Calculated properties

formula & symmetry & case & functional & remark & result \\
\hline
In$_{4}$Al$_{3}$P$_{2}$As$_{5}$ & Cm, no. 8 & $\mathrm{V_{Al}}^{0}$ center (next to 1 As and 3 P), 56-atom cell, from the pure elements & DFT-LDA & doubtful: it includes the strain energy of another functional's geometry & formation energy E$_{f}$ 3.61 eV \\
Sb$_{2}$AsSe$_{2}$ & C2/m, no. 12 & 2D sheet, 1 layer & HSE06+D3 & - & ionization potential (IP) 4.58 eV \\
WRh$_{3}$ & P6$_{3}$/mmc, no. 194 & $\mathrm{Ti_{W}}$ center, 1 in 6 & HSE & - & substitutional energy -2.06 eV \\
Pd$_{2}$Ni & I4/mmm, no. 139 & $\mathrm{H_{i}}^{0}$ center, 27-atom cell, Pd-rich & r2SCAN+rVV10 & doubtful: the cells may be in different spin or electronic states, so their differences needn't come from the stated change & formation energy E$_{f}$ -0.05 eV \\
rocksalt GaTe & Fm$\bar{3}$m, no. 225 & $\mathrm{Au_{Ga}}$ center, 1 in 16 & r²SCAN & - & lattice constant a 5.850 angstrom; ⟨d$_{NN}$⟩ (dopant site, 6-fold coordination) 2.925 angstrom; change in cell volume per atom -0.765 % \\
chalcopyrite CdSiAs$_{2}$ & - & $\mathrm{Sn_{Cd}}$ center, 1 in 8 & r²SCAN & doubtful & total spin magnetic moment of the cell 0.296 μ_B; highest spin moment of any atom 0.047 μ_B \\
Pd$_{6}$CuAs & I4/mmm, no. 139 & (100) facet, 4.0 Å film & r²SCAN & - & γ$_{surf}$ 1.35 J/m2 \\
NiNb$_{2}$S$_{4}$Se$_{2}$ & C2/m, no. 12 & - & r2SCAN+D3(BJ) & - & lattice constant a 12.09 angstrom; b lattice parameter 3.313 angstrom; c 9.833 angstrom; volumetric mass density 4.993 g/cm3; average nearest-neighbor distance 2.342 angstrom; lattice parameter β (conventional cell) 116.4 degrees \\
ordered LiGaSe$_{1.5}$S$_{0.5}$ & C2, no. 5 & - & HSE & - & calculated energy band gap 3.42 eV \\
CrAl$_{3}$ & - & (0001) surface slab, about 9 Å thick, with Ga for the outermost Al & MS0 & - & magnetic moment 0.76 Bohr magnetons per atom \\
Zr$_{3}$Fe$_{2}$Cu & P4/mmm, no. 123 & (110) facet, 8.8 Å film & mBEEF & - & electron work function 3.96 eV \\
In$_{3}$Ga$_{2}$AlN$_{6}$ & P2, no. 3 & $\mathrm{C_{N}}$ center (next to 2 Ga and 2 In), 1 in 12 & r²SCAN & - & lattice constant a 4.754 angstrom; b lattice parameter 4.729 angstrom; c 7.486 angstrom; ⟨d$_{NN}$⟩ (dopant site, 4-fold coordination) 2.082 angstrom; change in cell volume per atom 0.854 % \\
ordered GaP$_{0.5}$As$_{0.5}$ & Pmc2$_{1}$, no. 26 & $\mathrm{V_{Ga}}^{0}$ center (site 3 of 4), 32-atom cell, from the pure elements & PET-OMat-S+D3(BJ) (machine-learned potential) & - & formation energy E$_{f}$ 3.19 eV \\
ordered Mg$_{0.5}$Cd$_{0.5}$S$_{0.5}$Se$_{0.5}$ & Pmc2$_{1}$, no. 26 & $\mathrm{Cl_{S}}$ center, 1 in 8 & HSE & - & calculated widest band gap in the vicinity of the Fermi level 2.672 eV; calculated occupied-unoccupied gap 0.000 eV \\
Cs$_{2}$ZnF$_{5}$ & P4/mmm, no. 123 & - & GGA-PBEsol & - & cell volume per atom 20.9 Å³ per atom \\
Cs$_{2}$PbSbH & P2$_{1}$/m, no. 11 & (010) facet, 13.9 Å film & PBEsol+D3(BJ) & doubtful: the gap is so narrow that the bands may be crossed or inverted & calculated energy band gap 0.06 eV \\
TiRh$_{2}$Au$_{6}$ & Immm, no. 71 & - & GGA-PBEsol & doubtful: the cell and its end members may not have kept one structure & excess enthalpy over a mechanical mixture of I4/mmm TiRh$_{8}$ and I4/mmm TiAu$_{8}$ 9.630 meV atom⁻¹ \\
Ba$_{2}$MgF$_{6}$ & P$\bar{3}$m1, no. 164 & (10$\bar{1}$0) facet, 9.9 Å film & HSE & - & average nearest-neighbor distance 2.150 angstrom; slab thickness between the outermost nuclei 8.430 angstrom; minimum distance between any two atoms 1.931 angstrom \\
Ta$_{2}$Nb$_{2}$TiC$_{5}$ & R3m, no. 160 & - & r²SCAN & - & density of states N(E) averaged over approximately E$_{F}$ ± 0.4 eV 0.316 states/eV per atom \\
Hf$_{2}$Nb$_{4}$CN$_{5}$ & P3m1, no. 156 & $\mathrm{V_{Hf}}^{0}$ center (next to 6 N), 48-atom cell & vdW-DF & - & density of states N(E) averaged over approximately E$_{F}$ ± 0.4 eV 0.259 states/eV per atom \\
ordered Sc$_{0.4}$Ga$_{0.2}$Al$_{0.4}$N & R$\bar{3}$m, no. 166 & $\mathrm{Sc_{Al}}^{0}$ center, 40-atom cell, from the pure elements & PET-OMAD-S+D3(BJ) (machine-learned potential) & - & formation energy E$_{f}$ -1.23 eV \\
Cs2K4IBr5 & Cmmm & - & r2SCAN+D4 & - & cell volume per atom 42.7 Å³ per atom \\
BaZn$_{2}$AsSb & P4/nmm, no. 129 & - & DFT-LDA & - & formation energy from the elements -0.55 eV atom⁻¹ \\
MgPb$_{2}$I$_{6}$ & C2/m, no. 12 & 2D sheet, 1 layer & MACE-MPA-0+D3(BJ) (machine-learned potential) & - & formation energy from the elements -1.03 eV atom⁻¹ \\
NbIr$_{4}$Al$_{5}$ & P4/mmm, no. 123 & (110) facet, 4.2 Å film & HSE & doubtful: it includes the strain energy of another functional's geometry & γ$_{surf}$ 2.28 J/m2 \\
HfNbNiSi$_{2}$ & C2/m, no. 12 & (010) facet, 5.7 Å film & N12 & - & density of states N(E) averaged over approximately E$_{F}$ ± 0.2 eV 0.883 states/eV per atom \\
Ba$_{2}$PdCuAl$_{6}$ & R$\bar{3}$m, no. 166 & - & HSE & - & density of states N(E) averaged over approximately E$_{F}$ ± 0.4 eV 0.236 states/eV per atom \\
PtPdNi$_{2}$ & R3m, no. 160 & (11$\bar{2}$0) facet, 8.0 Å film & HSE & - & density of states N(E) averaged over approximately E$_{F}$ ± 0.2 eV 0.260 states/eV per atom; degree of spin polarisation around E$_{F}$ -28.29 %; highest spin moment of any atom 1.454 μ_B \\
LaYIn$_{6}$ & P4/mmm, no. 123 & $\mathrm{K_{La}}$ center, 1 in 4 & HSE & - & density of states N(E) averaged over approximately E$_{F}$ ± 0.4 eV 0.406 states/eV per atom \\
Ag$_{4}$In & R$\bar{3}$m, no. 166 & (0001) facet, 11.7 Å film & r²SCAN & - & γ$_{surf}$ 0.99 J/m2 \\
Ta8Rh & I4/mmm & - & HSE12s & - & density of states N(E) averaged over approximately E$_{F}$ ± 0.4 eV 0.773 states/eV per atom \\
LiSn$_{2}$BiSe$_{4}$ & P2/m, no. 10 & $\mathrm{Bi_{Sn}}^{0}$ center (site 1 of 2), 32-atom cell, from the pure elements & PET-OMAD-S (machine-learned potential) & - & formation energy E$_{f}$ 0.46 eV \\